DFT results

InGaZnO4 (P2/m), interstitial F next to interstitial H, Ga and Zn ordered in rows, charge 0, C1 symmetry, local vibrational mode: the 2nd highest of 6, a bend or wag of H across its bond to O
functional: r2SCAN
mode kinetic energy fraction on the defect H: 0.93
normalized kinetic energy distribution (KED) weight in the mode for a neighboring O atom 0.97 Å away from the defect's H: 0.06

V_O in a-Ga-Zn-O (Ga:Zn = 5:1)
functional: HSE06
remark: a learned potential made the glass; not checked against measurements
σ(E_m) for long-range migration from the deepest site, over samples, q = +2: 0.25 eV

a-SiO2 surface covered with fluorine at 4.1 atoms/nm², (cyclopentadienyl)tris(dimethylamido)hafnium adsorbed, 1.45 nm² surface unit cell
functional: r2SCAN+rVV10
remark: one patch of a glass that a learned potential made; the slab has a lower form
shift in the slab cell's dipole moment caused by adsorption (positive end towards vacuum counted as positive): 0.88 e Å
zero-point vibrational energy correction to E_ads: 0.17 eV
adsorption entropy ΔS_ads at 250 °C and 1 bar, harmonic approximation: -272 J/(mol K)

Ni3S2 (R32), r2SCAN structure
functional: r2SCAN + Boltzmann transport with a constant mean free path
remark: this method missed its lab check; the bands' parts of the mean Hall coefficient nearly cancel, so unequal scattering could change even its sign
1/(e·abs(mean R_H)) at 295 K: 6.46 ×10²² cm⁻³
Hall-effect mobility at 295 K per nm of carrier mean free path: 0.531 cm²/(V s)

the reaction TaCp(CO)4* → TaCp(CO)3* + CO* on Si-terminated TaSi2(10-12)
functional: harmonic transition-state theory on r2SCAN+rVV10//rev-vdW-DF2
remark: the same calculation in rev-vdW-DF2 missed its lab check on barriers; no saddle, and the path may rise further
log10 of the reactive uptake coefficient per gas-surface collision at T = 300 °C: 0.0

surface decomposition of CH2CH* to CH2C* + H* on the Si termination of NiSi2(111)
functional: optB88-vdW//rev-vdW-DF2
remark: the same calculation in rev-vdW-DF2 missed its lab check
activation energy (E_a) relative to the adsorbed reactant state: 1.56 eV

amorphous Al2O3 with 7.2 OH per nm², MoF6 adsorbed on a full inhibitor layer of acetic acid (bound by AcOH + OH* → C2H3O2* + H2O; 5.4 per nm²), less one molecule per cell,, 1.11 nm² cell
functional: r2SCAN+rVV10
remark: not checked against measurements; one patch of a glass that a learned potential made; the reference layer relaxed to a lower form; the slab has a lower form
adsorption energy for molecular (undissociated) adsorption, negative if favourable: -0.57 eV

HF adsorbate on a bare m-HfO2(001) slab, coverage 0.95 per nm², reacted: split into F (on Hf) and H (on O), 1 F-H bond opened
functional: rev-vdW-DF2//r2SCAN+rVV10
remark: not checked against measurements; the surface is metastable, as it has a lower form
energy of reactive adsorption from the gas phase, negative for exothermic adsorption: -2.82 eV